r2SCAN+rVV10 run on a rearranged form of amorphous InGaZnO4 with OH, after replacing 3.4 OH per nm² by Cl, 1.16 nm² cell (remark: a rebuilt layer, which a real surface needn't reach; from a provisional projection; one patch of a glass that a learned potential made) finished: back-bond strength as mean ICOHP before modification, Ga–O bonds that stay intact at surface Ga bonding to 1 added Cl = -5.78 eV, average Ga-O back-bond ICOHP after surface modification (unbroken bonds, surface Ga with 1 added Cl) = -5.94 eV
ωB97M-V//ωB97X-D3(BJ) run on gas-phase ion-pair formation e⁻ + GaMe(OEt) → Ga(OEt)⁺ + CH3⁻ + e⁻ (remark: not checked against measurements) finished: thermochemical threshold at 0 K = 9.59 eV